Compound, Symmetry, System, Method, Remark, Result
MgInF5, C2/c, "neutral F vacancy (site 1 of 3), 28-atom cell", PBEsol+D3, -, net spin moment of the cell 0.999 μB
Al3B2As5, I-4m2, "neutral Al vacancy (site 1 of 2), 50-atom cell", r2SCAN meta-GGA, -, net spin moment of the cell 0.949 μB; largest spin moment on one atom 0.178 μB
Fr2CuF6, Fm-3m, "point defect Zn(Cu), 1/4 substitution", r2SCAN meta-GGA, doubtful, net spin moment of the cell 1 μB
alpha-technetium trichloride, -, "point defect Se(Cl) (site 2 of 3), 1/18 substitution", rVV10, doubtful: it relaxed to a cell whose proportions differ from the given one's by over 8%, net spin moment of the cell 1 μB; largest spin moment on one atom 0.426 μB
Sr4PbS5, I4/mmm, "point defect Sb(S) (next to 6 Sr), 1/25 substitution", r2SCAN meta-GGA, -, net spin moment of the cell 1 μB
molybdenum(VI) oxide-II, -, "point defect Sn(Mo), 1/8 substitution", r2SCAN meta-GGA, -, net spin moment of the cell 2 μB; largest spin moment on one atom 0.860 μB
Ta2CrB6, P6/mmm, "point defect V(Cr)⁰, 36-atom supercell", DFT (PBEsol), doubtful, net spin moment of the cell 1.292 μB; largest spin moment on one atom 0.460 μB
Ra2YOsO6, Fm-3m, "point defect Se(O), 1/18 substitution", r2SCAN meta-GGA, not the ground state, net spin moment of the cell 9 μB; largest spin moment on one atom 1.621 μB